compound  space group  case  method  remark  ΔE_f [eV]
Sc6Si2Te3Se  P-1  neutral Te vacancy (site 1 of 2), 36-atom cell, from the pure elements  r2SCAN+SOC  doubtful: it includes the strain energy of another functional's geometry  3.7
HfTiGe  I4/mmm, tetragonal  Ge_Hf^0, relative to the pure elements, supercell of 30 atoms  MACE-MPA-0 (machine-learned potential)  -  2.7